First-principles data

Formula & Symmetry & Theory & Formation energy [eV per atom] \\
\hline
Sr$_{4}$Zn$_{3}$Ga & #25 & r²SCAN & -0.3 \\
AgMgGaSe$_{3}$ & #9 & r²SCAN & -0.8 \\